{"formula": "Ca3Ag2F8", "sg": "P2/m, no. 10", "xc": "PBEsol", "mean atomic volume [Å3/atom]": 17.8}